Simulation summary

Formula	Space group	System	Theory	Remark	Result
amorphous mixed oxide of indium, gallium and zinc in the atomic proportions 3:2:1	-	In atom (neighbours O at 2.14, 2.14, 2.15, 2.40 and 2.49 Å; H at 1.80 Å; nearest metal In at 3.16 Å; 1.8 Å from the defect) at an O vacancy holding one H (charge +1; as H on metal; the missing O was bonded to 3 In; nearest metals In at 2.0 Å, In at 2.5 Å, In at 3.2 Å, In at 3.3 Å and Ga at 3.5 Å)	HSE06 ΔSCF on r2SCAN geometries	not checked against measurements; a learned potential made the glass; without the cell's charged background, about 0.2 eV higher per unit of positive charge	indium 3d core-level binding energy minus its mean value in the film without defects 0.03 eV
α-cristobalite SiO2(101) with 4.9 single silanols per nm²	-	reaction Ta-O-H* + SiH3(NiPr2) → Ta-O-SiH3* + HNiPr2 (next cycle's ligand exchange; following O-H* + TaCl5 → O-TaCl4* + HCl and then O-TaCl4* + H2O → O-TaCl3(OH)* + HCl and then O-TaCl3(OH)* + H2O → O-TaCl2(OH)2* + HCl and then O-TaCl2(OH)2* + H2O → O-TaCl(OH)3* + HCl and then O-TaCl(OH)3* + H2O → O-Ta(OH)4* + HCl; the grafted Ta is bonded to one O and one OH of the surface), 1.63 nm² cell	r2SCAN+rVV10	the saddle covers only a later part of the step	outward dipole moment of the cell at the transition state relative to the unreacted surface 0.18 e Å
amorphous GaZnO_x (Ga/Zn = 2/1)	-	O atom (bonded to 2 Ga and 1 Zn; 1.71 Å from the defect) at interstitial H (charge -1; as a hydroxyl; nearest metals Ga at 2.5 Å, Zn at 2.5 Å, Zn at 2.5 Å, Zn at 2.6 Å and Ga at 2.7 Å)	LAK on r2SCAN geometries	such values missed their lab check; a learned potential made the glass; metals trap two of the electrons; includes a lasting rearrangement of the glass	C_Q(¹⁷O) 4.27 MHz
O-covered Ir(111) (0.25 ML, fcc sites, 2×2)	-	F atom (bonded to Ta; F-Ta 1.85 Å; one of 2 alike) of intact adsorbed TaF5, surface coverage 0.98 nm⁻²	PBEsol ΔSCF on r2SCAN+rVV10 geometries	its lab check passed, but had no case like this; a bond of the surface opens	F 1s BE (vs. E_F, one-point calibration to experiment) 684.31 eV
4H-SiC slab with a bare (112̄0) face	-	C atom (in CH3; bonded to 3 H, and to Si of the surface) of reacted GaMe3 (split into C2H6Ga (on C) and CH3 (on Si)), surface coverage 0.93 nm⁻²	r2SCAN ΔSCF on r2SCAN+rVV10 geometries	not checked against measurements; other products may be lower	ΔE_B(C 1s) relative to gas-phase TMGa (C bound to 3 H and Ga) -0.87 eV; initial-state effect on the C 1s BE shift relative to the C atom bonded to 3 H and Ga in GaMe3 vapor 0.62 eV; final-state part of the C 1s binding-energy shift vs. C bonded to 3 H and Ga in gas-phase TMGa -1.49 eV
hydrogen-doped cubic SrTiO₃ (space group Pm-3m), 4.17% O-site substitution, 2.1×10²¹ cm⁻³	-	periodic charge-neutral doping, pristine r2SCAN lattice constants, SOC not included	TASK on r2SCAN geometries	not checked against measurements	ΔE_VBM (doped minus undoped, host cores aligned) -0.103 eV; valence-band-edge spectral weight after doping 80 %; H character of the VBM 0.0 %; CBM energy of the doped crystal relative to the pristine CBM, after alignment at the host cores 0.181 eV; band-unfolding weight of the CBM state 99 %; percentage contribution of hydrogen to the conduction band minimum (CBM) 0.0 %
a bilayer of MoSSe (Se-Mo-S from the bottom) on MoSSe (S-Mo-Se from the bottom) in AbA AbA stacking	-	under a vertical pressure of 4 GPa, sites lettered from the bottom, anions in capitals	optB86b-vdW	not checked against measurements; sensitive to the choice of valence shells	energy (enthalpy) difference with respect to the AbA BcB configuration 192.53 meV per unit cell; interlayer distance between facing atomic planes 3.433 Å
amorphous GaZnO_x (Ga/Zn = 1/2)	-	Zn atom (with a share of the trapped electrons; neighbours O at 1.97, 2.06 and 2.23 Å; nearest metal Ga at 2.57 Å; 3.48 Å from the defect) at an O vacancy holding one H (charge -1; as H on metal; the missing O was bonded to 1 Ga and 3 Zn; nearest metals Zn at 1.8 Å, Zn at 1.9 Å, Ga at 2.3 Å, Zn at 2.4 Å and Zn at 3.3 Å)	HSE06 ΔSCF on r2SCAN geometries	not checked against measurements; a learned potential made the glass; metals trap two of the electrons, and in HSE06 such forms are almost never as stable as charge +1; includes a lasting rearrangement of the glass; without the cell's charged background, about 0.2 eV higher per unit of positive charge	zinc 2p core-level binding energy minus its mean value in the film without defects 0.15 eV
InGaZnO₄	P2/m, no. 10	H–vacancy complex (Hᵢ–v(In)), cation-ordered structure, In site coordinated by 6 O, average distance 2.19 Å, total magnetic moment 1 μB for q = +1 and 0 μB for q = 0	r2SCAN + one-dimensional multiphonon theory with HSE06 coupling	one charge is never the lowest (negative U); the spin is unsure; from an extrapolated curve; such values missed their lab check badly, and real capture can be far faster	hole capture cross-section σ_p at 300 K via direct multiphonon emission, defect charge q = 0 before capture 5.5e-16 cm²
reaction SiHCl₃* → SiHCl₂* + Cl* on Si-terminated NiSi₂(111) precovered with 5.2 CH₂CHCH₂ per nm²	-	A = 1.15 nm²	harmonic transition-state theory on r2SCAN+rVV10//rev-vdW-DF2	the same calculation in rev-vdW-DF2 missed its lab check on clean surfaces' barriers; the layer has a lower arrangement that the search missed; the surface itself rearranges; the search may have missed a lower arrangement of the layer; the barrier may be too low, as DFT didn't follow the whole path	log10 of the reactive sticking coefficient at 300 °C, neglecting site blocking by the layer -20.5
uncovered (0001) face of ruthenium	-	C atom (bonded to H, 2 C and Mo, and to Ru of the surface; C-C 1.43 Å, C-Mo 2.38 Å, C-surface Ru 2.49 Å) of intact adsorbed Mo(C6H6)2, surface coverage 0.99 nm⁻²	PBEsol ΔSCF on r2SCAN+rVV10 geometries	not checked against measurements; partly dissociated, with a bond stretched by over 18%; at best metastable, as a reacted form is lower	core-level C 1s binding-energy shift (relative to C bonded to H, 2 C and Mo in gaseous Mo(C6H6)2, after adding the adsorbate-free surface's work function) -0.22 eV
the gas-phase silylation Sc(Me-amd)Cp2 + SiH4 → Sc(Me-amd)(SiH3)Cp + CpH	-	Me-amd: N,N'-dimethylacetamidinate	r2SCAN-D4//ωB97X-D3(BJ)	not checked against measurements	enthalpy change of the reaction at 298 K 186.0 kJ mol⁻¹